DFT results

formula & space group & system & method & calculated E$_{g}$ [eV] \\
\hline
WMoO6 & P4/mmm & at 2.5 GPa & PBEsol & 0.00 \\